Computed values

Calculations on orthorhombic Bi2Zn2Mn3In4Te7Se in Pmm2 with r²SCAN+rVV10 yield a V/N of 32.7 Å³/atom.
With r²SCAN+D4, we obtain for trigonal Bi4As2Te3 in P-3m1 an incompressibility of 36 GPa.
Calculations on tetragonal Zn3InAlN4 in I-4m2 with r²SCAN yield a calculated lowest direct bandgap of 0.61 eV.
With r²SCAN, we obtain for monoclinic Cd7CoCr22S40 in Cm a mass density of 4.12 g/cm³, a decomposition energy ΔEd (compound minus competing phases) of 16 meV/atom and an atomization energy per atom of 3.95 eV atom⁻¹.
Calculations on tetragonal TiSi2N4 in I-42d with HSE yield a calculated lowest direct bandgap of 3.29 eV.
Calculations on tetragonal Zr3CoZn in P4mm with r²SCAN yield a mass density of 7.07 g/cm³, a decomposition energy ΔEd (compound minus competing phases) of 11 meV/atom, an atomization energy per atom of 4.90 eV atom⁻¹ and a D(EF) of 0.53 per eV per atom.
Calculations on orthorhombic Zr2SiN4 in Cmmm with r²SCAN yield a V/N of 11.9 Å³/atom.
Calculations on Li2Co2Rh2Ga5 in R-3m with r²SCAN yield a maximum local magnetic moment of 0.94 μ_B, a magnetization of 0.00 T, a Fermi-level spin polarization magnitude of 0.00 % and a magnetic energy difference ΔE = E_other − EFM (lowest-energy other order) of -16 meV per magnetic atom.